Computed values

Q: What does PBE0-D3(BJ)/SMD//B3LYP-D4 with no outer waters give for the aqueous conversion of [Hf(C2O4)(OH)3(H2O)]⁻ (distorted octahedral, singlet, ligand bound by 2 carboxyl O) to [Hf(C2O4)(OH)3]⁻ (trigonal bipyramidal, singlet, ligand bound by 2 carboxyl O) (balanced by liquid water; ligand, in any protonation state: oxalate) (remark: not checked against measurements)?
A: The standard Gibbs energy change (ΔG°, 25 °C) is 14.0 kJ/mol.

Q: What does ωB97M-V/SMD//B3LYP-D4 with no outer waters give for the aqueous conversion of [Ta(O2)2(OH)3]²⁻ (distorted pentagonal bipyramidal, singlet, ligand bound by 4 O) to [TaO(O2)2(OH)]²⁻ (pentagonal pyramidal, singlet, ligand bound by 4 O) (balanced by liquid water; ligand, in any protonation state: peroxide) (remark: not checked against measurements)?
A: The standard Gibbs energy change (ΔG°, 25 °C) is 12.0 kJ/mol.